compound & space group & method & volume [Å³ per atom] \\
\hline
Cu3N6TiZr2 & C2/m & HSE06 & 11.0 \\